Computed values

DFT (PBEsol) predicts that GaFrS2 (100) (C2/c) (slab thickness = 10.3 Å) has a calculated smallest direct gap of 2.487 eV.
r2SCAN+rVV10 predicts that ZnNa2PH (100) (P21/m) (slab thickness = 6.0 Å) has an electron affinity of 1.10 eV.